DFT results

lanthanum- and titanium-doped Pca2_1 ZrO₂ with the two dopants on 12.5% and 6.25% of the cation sites respectively and 3.12% of the O sites vacant for charge compensation, unstressed, one Zr₂₆La₄Ti₂O₆₂ special quasi-random structure, single-domain, long axis labelled 1, positive 3 along the polarization relative to the fluorite parent phase; r2SCAN+rVV10 (remark: not checked against measurements; the polar phase is strongly distorted); second-order elastic constant C44: 51 GPa; second-order elastic constant C55: 49 GPa; second-order elastic constant C66: 64 GPa
ZrO₂:Ce (Pca2₁, Ce on 12.5% of cation sites), (001) film with εxx = εyy = 0% in the film plane, one quasirandom Zr₂₈Ce₄O₆₄ supercell, monodomain, index 1 for the long axis, index 3 for the polarization direction relative to fluorite; DFT-LDA (remark: not checked against measurements); second-order elastic constant C44: 80 GPa; second-order elastic constant C55: 81 GPa; second-order elastic constant C66: 113 GPa
polar orthorhombic (Pca21) HfO2 with Lu on 6.25% of the cation sites and compensating vacancies on 1.56% of the O sites, stress-free, one quasi-random Hf30Lu2O63 cell, single domain, axis 1 the long one and 3 along the polarization as counted from fluorite; r²SCAN (remark: not checked against measurements); second-order elastic constant C44: 90 GPa; second-order elastic constant C55: 83 GPa; second-order elastic constant C66: 122 GPa
polar Pca2₁ phase of Hf₀.₅Zr₀.₅O₂ with 6.25 cat.% Sc and compensating vacancies on 1.56% of O sites, (111) film with εxx = εyy = +2% in the film plane, one quasirandom Hf₁₅Zr₁₅Sc₂O₆₃ supercell, monodomain, index 1 for the long axis, index 3 for the polarization direction relative to fluorite; r2SCAN+rVV10 (remark: not checked against measurements); second-order elastic constant C44: 78 GPa; second-order elastic constant C55: 65 GPa; second-order elastic constant C66: 103 GPa
polar Pca2₁ phase of Hf₀.₅Zr₀.₅O₂ with 3.12 cat.% Be and compensating vacancies on 1.56% of O sites, (001) film with εxx = εyy = -2% in the film plane, one quasirandom Zr₁₆Hf₁₅BeO₆₃ supercell, monodomain, index 1 for the long axis, index 3 for the polarization direction relative to fluorite; r²SCAN (remark: not checked against measurements); second-order elastic constant C44: 89 GPa; second-order elastic constant C55: 85 GPa; second-order elastic constant C66: 129 GPa
polar Pca2₁ phase of HfO₂ with 6.25 cat.% Sr and compensating vacancies on 3.12% of O sites, (001) film with εxx = εyy = 0% in the film plane, one quasirandom Hf₃₀Sr₂O₆₂ supercell, monodomain, index 1 for the long axis, index 3 for the polarization direction relative to fluorite; r2SCAN+rVV10 (remark: not checked against measurements); second-order elastic constant C44: 92 GPa; second-order elastic constant C55: 82 GPa; second-order elastic constant C66: 113 GPa
polar orthorhombic (Pca21) Hf0.5Zr0.5O2 with uncompensated vacancies on 1.56% of the O sites, (001) film at +2% biaxial strain, one quasi-random Hf16Zr16O63 cell, single domain, axis 1 the long one and 3 along the polarization as counted from fluorite; GGA-PBEsol (remark: not checked against measurements); second-order elastic constant C44: 82 GPa; second-order elastic constant C55: 72 GPa; second-order elastic constant C66: 106 GPa
Pca21-phase ZrO₂ in which Ge fills adjacent cation planes normal to b in turn, on 6.25% of the cation sites, 0 GPa, relaxed Zr₃₀Ge₂O₆₄ supercell, single domain, 1-axis on the long axis, 3-axis on the polarization vector as defined from cubic fluorite; r2SCAN+rVV10 (remark: not checked against measurements); second-order elastic constant C44: 74 GPa; second-order elastic constant C55: 58 GPa; second-order elastic constant C66: 102 GPa
polar orthorhombic (Pca21) HfO2 with Ce on 6.25% of the cation sites, stress-free, one quasi-random Hf30Ce2O64 cell, single domain, axis 1 the long one and 3 along the polarization as counted from fluorite; HSE (remark: not checked against measurements); second-order elastic constant C44: 96 GPa; second-order elastic constant C55: 86 GPa; second-order elastic constant C66: 128 GPa
orthorhombic Pca2₁ ZrO₂, coherently strained (101) film, -3% biaxial, single ferroelectric domain, 1-axis long, 3-axis parallel to the fluorite-referenced polarization; r2SCAN+rVV10 (remark: not checked against measurements); second-order elastic constant C44: 96 GPa; second-order elastic constant C55: 100 GPa; second-order elastic constant C66: 145 GPa
polar orthorhombic (Pca21) HfO2 with Ce on 12.5% of the cation sites, with the dopants clustered on neighbouring sites, stress-free, Hf28Ce4O64 cell, single domain, axis 1 the long one and 3 along the polarization as counted from fluorite; GGA-PBEsol (remark: not checked against measurements); second-order elastic constant C44: 85 GPa; second-order elastic constant C55: 81 GPa; second-order elastic constant C66: 117 GPa
polar Pca2₁ phase of Hf₀.₅Zr₀.₅O₂ with 6.25 cat.% Ba and compensating vacancies on 3.12% of O sites, (001) film with εxx = εyy = +2% in the film plane, one quasirandom Hf₁₅Zr₁₅Ba₂O₆₂ supercell, monodomain, index 1 for the long axis, index 3 for the polarization direction relative to fluorite; GGA-PBEsol (remark: not checked against measurements); second-order elastic constant C44: 72 GPa; second-order elastic constant C55: 53 GPa; second-order elastic constant C66: 71 GPa
ZrO₂:Ce (Pca2₁, Ce on 6.25% of cation sites), (001) film with εxx = εyy = -2% in the film plane, one quasirandom Zr₃₀Ce₂O₆₄ supercell, monodomain, index 1 for the long axis, index 3 for the polarization direction relative to fluorite; DFT-LDA (remark: not checked against measurements); second-order elastic constant C44: 86 GPa; second-order elastic constant C55: 95 GPa; second-order elastic constant C66: 139 GPa
polar Pca2₁ phase of HfO₂ with 6.25 cat.% Al and compensating vacancies on 1.56% of O sites, (001) film with εxx = εyy = -3% in the film plane, one quasirandom Hf₃₀Al₂O₆₃ supercell, monodomain, index 1 for the long axis, index 3 for the polarization direction relative to fluorite; r²SCAN (remark: not checked against measurements); second-order elastic constant C44: 79 GPa; second-order elastic constant C55: 83 GPa; second-order elastic constant C66: 133 GPa
polar Pca2₁ phase of HfO₂ with 6.25 cat.% Mg and compensating vacancies on 3.12% of O sites, (111) film with εxx = εyy = +2% in the film plane, one quasirandom Hf₃₀Mg₂O₆₂ supercell, monodomain, index 1 for the long axis, index 3 for the polarization direction relative to fluorite; GGA-PBEsol (remark: not checked against measurements); second-order elastic constant C44: 66 GPa; second-order elastic constant C55: 60 GPa; second-order elastic constant C66: 87 GPa
polar Pca2₁ phase of HfO₂ with 6.25 cat.% Y and compensating vacancies on 1.56% of O sites, unstressed, one Hf₃₀Y₂O₆₃ special quasi-random structure, single-domain, long axis labelled 1, positive 3 along the polarization relative to the fluorite parent phase; r²SCAN (remark: not checked against measurements); second-order elastic constant C44: 90 GPa; second-order elastic constant C55: 81 GPa; second-order elastic constant C66: 121 GPa
polar orthorhombic (Pca21) Hf0.25Zr0.75O2 with Sc on 6.25% of the cation sites and compensating vacancies on 1.56% of the O sites, stress-free, one quasi-random Zr23Hf7Sc2O63 cell, single domain, axis 1 the long one and 3 along the polarization as counted from fluorite; r2SCAN+rVV10 (remark: not checked against measurements); second-order elastic constant C44: 83 GPa; second-order elastic constant C55: 84 GPa; second-order elastic constant C66: 118 GPa
ZrO₂:Ti (Pca2₁, Ti on 12.5% of cation sites), (001) film with εxx = εyy = -2% in the film plane, one quasirandom Zr₂₈Ti₄O₆₄ supercell, monodomain, index 1 for the long axis, index 3 for the polarization direction relative to fluorite; r2SCAN+rVV10 (remark: not checked against measurements); second-order elastic constant C44: 87 GPa; second-order elastic constant C55: 94 GPa; second-order elastic constant C66: 140 GPa
polar Pca2₁ phase of ZrO₂ with 18.8 cat.% Cr and compensating vacancies on 4.69% of O sites, unstressed, one Zr₂₆Cr₆O₆₁ special quasi-random structure, single-domain, long axis labelled 1, positive 3 along the polarization relative to the fluorite parent phase; r²SCAN (remark: not checked against measurements; the polar phase is strongly distorted); second-order elastic constant C44: 73 GPa; second-order elastic constant C55: 40 GPa; second-order elastic constant C66: 83 GPa
polar Pca2₁ phase of Hf₀.₅Zr₀.₅O₂ with 3.12 cat.% Sr and compensating vacancies on 1.56% of O sites, (111) film with εxx = εyy = +2% in the film plane, one quasirandom Zr₁₆Hf₁₅SrO₆₃ supercell, monodomain, index 1 for the long axis, index 3 for the polarization direction relative to fluorite; r²SCAN (remark: not checked against measurements); second-order elastic constant C44: 79 GPa; second-order elastic constant C55: 57 GPa; second-order elastic constant C66: 95 GPa
polar Pca2₁ phase of ZrO₂ with 3.12 cat.% Pb and compensating vacancies on 1.56% of O sites, unstressed, one Zr₃₁PbO₆₃ special quasi-random structure, single-domain, long axis labelled 1, positive 3 along the polarization relative to the fluorite parent phase; HSE (remark: not checked against measurements); second-order elastic constant C44: 85 GPa; second-order elastic constant C55: 76 GPa; second-order elastic constant C66: 110 GPa
polar Pca2₁ phase of HfO₂ with 3.12 cat.% Pb and compensating vacancies on 1.56% of O sites, unstressed, one Hf₃₁PbO₆₃ special quasi-random structure, single-domain, long axis labelled 1, positive 3 along the polarization relative to the fluorite parent phase; DFT-LDA (remark: not checked against measurements); second-order elastic constant C44: 92 GPa; second-order elastic constant C55: 95 GPa; second-order elastic constant C66: 130 GPa
HfO₂:Te (Pca2₁, Te on 6.25% of cation sites), unstressed, one Hf₃₀Te₂O₆₄ special quasi-random structure, single-domain, long axis labelled 1, positive 3 along the polarization relative to the fluorite parent phase; r²SCAN (remark: not checked against measurements); second-order elastic constant C44: 95 GPa; second-order elastic constant C55: 91 GPa; second-order elastic constant C66: 127 GPa
cation–anion codoped Pca2₁ Hf₀.₅Zr₀.₅O₂ (Gd on 6.25% of cation sites, F on 3.12% of anion sites), unstressed, one Hf₁₅Zr₁₅Gd₂O₆₂F₂ special quasi-random structure, single-domain, long axis labelled 1, positive 3 along the polarization relative to the fluorite parent phase; DFT-LDA (remark: not checked against measurements); second-order elastic constant C44: 88 GPa; second-order elastic constant C55: 91 GPa; second-order elastic constant C66: 128 GPa
polar orthorhombic (Pca21) HfO2 with Si on 6.25% of the cation sites, (111) film at -1% biaxial strain, one quasi-random Hf30Si2O64 cell, single domain, axis 1 the long one and 3 along the polarization as counted from fluorite; r2SCAN+rVV10 (remark: not checked against measurements); second-order elastic constant C44: 84 GPa; second-order elastic constant C55: 63 GPa; second-order elastic constant C66: 101 GPa
orthorhombic Pca2₁ HfO₂, coherently strained (111) film, -2% biaxial, single ferroelectric domain, 1-axis long, 3-axis parallel to the fluorite-referenced polarization; r2SCAN+rVV10 (remark: not checked against measurements); second-order elastic constant C44: 103 GPa; second-order elastic constant C55: 111 GPa; second-order elastic constant C66: 153 GPa
HfO₂:Ti (Pca2₁, Ti on 6.25% of cation sites), (001) film with εxx = εyy = -1% in the film plane, one quasirandom Hf₃₀Ti₂O₆₄ supercell, monodomain, index 1 for the long axis, index 3 for the polarization direction relative to fluorite; r²SCAN (remark: not checked against measurements); second-order elastic constant C44: 96 GPa; second-order elastic constant C55: 95 GPa; second-order elastic constant C66: 143 GPa
ZrO₂:Ge (Pca2₁, Ge on 3.12% of cation sites), unstressed, one Zr₃₁GeO₆₄ special quasi-random structure, single-domain, long axis labelled 1, positive 3 along the polarization relative to the fluorite parent phase; HSE (remark: not checked against measurements); second-order elastic constant C44: 83 GPa; second-order elastic constant C55: 69 GPa; second-order elastic constant C66: 109 GPa
polar orthorhombic (Pca21) HfO2 with Sc on 6.25% of the cation sites and compensating vacancies on 1.56% of the O sites, (111) film at +1% biaxial strain, one quasi-random Hf30Sc2O63 cell, single domain, axis 1 the long one and 3 along the polarization as counted from fluorite; r²SCAN (remark: not checked against measurements); second-order elastic constant C44: 87 GPa; second-order elastic constant C55: 76 GPa; second-order elastic constant C66: 117 GPa
polar orthorhombic (Pca21) ZrO2 with La on 12.5% of the cation sites, Ge on 6.25% of the cation sites and compensating vacancies on 3.12% of the O sites, stress-free, one quasi-random Zr26La4Ge2O62 cell, single domain, axis 1 the long one and 3 along the polarization as counted from fluorite; HSE (remark: not checked against measurements; the polar phase is strongly distorted; a more distorted form of the stress-free polar phase is lower); second-order elastic constant C44: 60 GPa; second-order elastic constant C55: 46 GPa; second-order elastic constant C66: 72 GPa
Y-doped ferroelectric HfO₂ (Pca21, 12.5% cation substitution, 3.12% of O sites vacant for charge compensation) with dopants filling adjacent (001) cation planes one after another, 0 GPa, relaxed Hf₂₈Y₄O₆₂ supercell, single domain, 1-axis on the long axis, 3-axis on the polarization vector as defined from cubic fluorite; r2SCAN+rVV10 (remark: not checked against measurements; a more distorted form of the stress-free polar phase is lower); second-order elastic constant C44: 86 GPa; second-order elastic constant C55: 82 GPa; second-order elastic constant C66: 112 GPa
polar orthorhombic (Pca21) Hf0.5Zr0.5O2 with Y on 6.25% of the cation sites, Sc on 6.25% of the cation sites and compensating vacancies on 3.12% of the O sites, stress-free, one quasi-random Hf14Zr14Y2Sc2O62 cell, single domain, axis 1 the long one and 3 along the polarization as counted from fluorite; HSE (remark: not checked against measurements; the polar phase is strongly distorted); second-order elastic constant C44: 69 GPa; second-order elastic constant C55: 44 GPa; second-order elastic constant C66: 79 GPa